When the interface of β-(AlxGa1−x)2O3 (x = 0.375) with β-(AlxIn1−x)2O3 (x = 0.75), (010) orientation, at the in-plane lattice constant of β-Ga2O3 is calculated with a dielectric-dependent hybrid+SOC, the barrier height for electrons going from β-Al0.75Ga1.25O3 to β-Al1.5In0.5O3 is 0.0424 eV, the computed band gap Eg of β-Al0.75Ga1.25O3 is 5.78 eV and the computed band gap Eg of β-Al1.5In0.5O3 is 6.08 eV. We ran r²SCAN on a GaNb gate electrode on amorphous HfSiO4 (remark: a learned potential made the glass) and found that its work function of the separated electrode is 4.32 eV and its unrelaxed interfacial separation energy per unit area is 0.661 J m-2. We ran r²SCAN+rVV10 on P-31c Ti6O(0001) on Fm-3m K2S(111) (remark: this method failed a lab check: work of separation) and found that its work per unit area to separate the interface into two free surfaces is 0.646 J m-2. We ran r²SCAN+rVV10 on hexagonal C(0001) on cubic NiMnSb(111) and found that its work per unit area to separate the interface into two free surfaces is 0.478 J m-2, its shortest interatomic distance across the interface is 2.78 Å and its contact potential is 0.225 eV.